First-principles data

Task: estimate the r²SCAN result for Al-for-Ru substitution at the CSL interface of RuAl(110) and TiN(111) (N-terminated) (single antisite per 1.64 nm², domain-matched 13:21 in surface cells, rotated 11.3°, residual strain of 1.7% and -1.2% in the TiN) (remark: not checked against measurements; an idealized interface, with no sites tried inside the TiN; the host has moments that may be an artifact).
Answer: free-surface segregation energy from a substitutional site in bulk RuAl (negative if bound) (antisite atom on the TiN fracture surface) -1.38 eV